MnP-type platinum silicide, substitutional Ga on the Si site, 25% Ga by DFT (LDA) → electronic density of states near the Fermi level (within about 0.4 eV) 0.223 states/eV per atom
cubic titanium trialuminide by TM → electronic density of states near the Fermi level (within about 0.4 eV) 0.548 states/eV per atom
cubic La4PoTe3 (Pm-3m), substitutional Sn on the Po site, 1 in 4 by DFT-PBEsol → electronic density of states near the Fermi level (within about 0.4 eV) 0.676 states/eV per atom
tetragonal Ni3AgAl4 (P4/mmm), substitutional Co on the Ni site (site 1 of 2), 1 in 12 by DFT (LDA) → electronic density of states near the Fermi level (within about 0.4 eV) 0.387 states/eV per atom
monoclinic BaAg7Zn5 (Cm), substitutional In on the Ag site (next to 6 Ag, 2 Ba and 4 Zn), 1 in 14 by DFT-HSE06 → electronic density of states near the Fermi level (within about 0.4 eV) 0.298 states/eV per atom
Heusler ScPd2Pb, substitutional Bi on the Pb site, 12.5% Bi by r²SCAN-L → electronic density of states near the Fermi level (within about 0.4 eV) 0.490 states/eV per atom
monoclinic TaSn3S8 (P2/m), substitutional Cl on the S site (site 1 of 4), 1 in 16 by DFT-r2SCAN → electronic density of states near the Fermi level (within about 0.4 eV) 0.287 states/eV per atom
Sc2Pd2Ge3 (Cmcm) by DFT-r2SCAN → electronic density of states near the Fermi level (within about 0.4 eV) 0.432 states/eV per atom